| Crystal | Symmetry | Case | experiment | Theory | Remark | Result |
|---|---|---|---|---|---|---|
| cubic barium metastannate | No. 221 | Sr_Ba defect, 1/8 substitution | - | AM05 | - | computed energy of the lowest unoccupied state relative to the highest occupied state 0.103 eV |
| CaZrCo4Si4 | C2/m | (010) surface, 7.6 Å film | - | DFT (PBEsol) | - | γ_surf 2.37 J m⁻² |
| Ag4OS7Si2Zn2 | No. 1 | - | - | DFT (PBEsol) | - | computed energy band gap 1.58 eV |
| Mg2SSe(11-20) | No. 156 | film 10.4 angstroms in thickness | - | DFT (PBE) | - | mean NN distance 2.453 Å; distance between the top and bottom atomic planes of the slab 8.809 Å; minimum nearest-neighbour distance 2.366 Å |
| TiTaNbC3 | P2/m | - | - | DFT (PBE) | - | lattice parameter a 5.430 Å; cell parameter along the b axis 3.141 Å; lattice constant c 7.683 Å |
| NiPd(10-10) | No. 166 | film 5.4 angstroms in thickness | - | DFT (PBEsol) | - | N(E) within ~0.2 eV of EF 1.682 states/eV per atom; DOS spin polarization near EF -75.93 %; highest spin moment of any atom 0.962 μB |
| Ge3SSeTe | P3m1 | (11-20) surface, 7.9 Å film | - | DFT (PBEsol) | - | computed energy band gap 0.68 eV |
| GaLuO3(11-20) | No. 161 | film 8.1 angstroms in thickness | - | r2SCAN+D3(BJ) | doubtful: it includes the strain energy of another functional's geometry | γ_surf 1.58 J m⁻² |
| elemental silicon-I | - | O_i^{0} defect, 32 atoms/cell | undoped Si (diamond structure, Fd-3m): band gap = 1.1 eV (0 K) | PBE0@PBE | - | computed largest Eg near the Fermi energy 1.694 eV; computed energy of the lowest unoccupied state relative to the highest occupied state 1.694 eV |
| C2SiZr(11-20) | No. 160 | film 4.9 angstroms in thickness | - | SevenNet-l3i5 (machine-learned potential) | - | γ_surf 1.17 J m⁻² |
| CoO2Pd delafossite | - | - | - | DFT (r2SCAN) | doubtful | N(E) within ~0.2 eV of EF 0.125 states/eV per atom |
| RuAl2 | I4/mmm | Cu substituting for Ru, 1 in 9 | - | MACE-MPA-0 (machine-learned potential) | - | substitutional energy 2.13 eV |